triclinic AgInSnTe$_{2}$Se$_{2}$ [P1] was studied in HSE, where its formation energy per atom equals -0.4 eV/atom.